We ran PET-OMat-S (machine-learned potential) on cubic SrHfIrAl (F-43m) and found that its minimum optical phonon frequency ω_min at the Γ point (imaginary modes negative) is 95.42 cm⁻¹.

When monoclinic AgTaWMo (Pm) is calculated with PBEsol, the minimum optical phonon frequency ω_min at the Γ point (imaginary modes negative) is 65.29 cm⁻¹.

When tetragonal HfNi4 (I4/m) is calculated with PBEsol, the minimum optical phonon frequency ω_min at the Γ point (imaginary modes negative) is 150.4 cm⁻¹.

We ran HSE06 on tetragonal CsKH2I4 (I422) (at 1 GPa) and found that its minimum optical phonon frequency ω_min at the Γ point (imaginary modes negative) is 18.77 cm⁻¹.